DFT results

1. LaNbB4 (P6/mmm, #191): PET-OMat-S (machine-learned potential) modulus of rigidity (Hill average) 220.2 GPa, Young's modulus (Voigt–Reuss–Hill average) 490.6 GPa, single-crystal elastic constant C11 517.5 GPa, single-crystal elastic constant C12 50.48 GPa, single-crystal elastic constant C13 84.22 GPa, single-crystal elastic constant C33 434.2 GPa
2. In2GaPAs2 (I-4m2): GGA-PBEsol modulus of rigidity (Hill average) 32.56 GPa, Young's modulus (Voigt–Reuss–Hill average) 83.30 GPa, single-crystal elastic constant C11 112.3 GPa, single-crystal elastic constant C12 27.12 GPa, single-crystal elastic constant C13 48.51 GPa, single-crystal elastic constant C33 93.25 GPa